Computed values

amorphous Ta72Ti28 oxide | r²SCAN with HSE06's shift (remark: a learned potential made the glass) | computed optical band gap (Tauc): 4.43 eV | n (λ = 633 nm): 2.162
a-Ge<sub>0.41</sub>Se<sub>0.32</sub>Te<sub>0.27</sub> | r²SCAN with HSE06's shift (remark: a learned potential made the glass) | n (λ = 1550 nm): 3.797
amorphous Hf40Ta35La25 oxide | r²SCAN+rVV10 (remark: a learned potential made the glass) | density (d): 8.172 g cm⁻³ | Young's modulus: 109 GPa | mean number of nearest neighbours around a cation: 6.45 | mean nearest-neighbour bond distance: 2.184 Å | formation energy per atom (E<sub>form</sub>): -3.51 eV atom⁻¹
a-S<sub>0.63</sub>As<sub>0.37</sub> | DFT-r2SCAN (remark: a learned potential made the glass) | static dielectric constant: 9.06